Crystal	Space group	Functional	Remark	V/N [Å^3/atom]
HgMnTe2	P3m1	vdW-DF2	not the ground state	37.3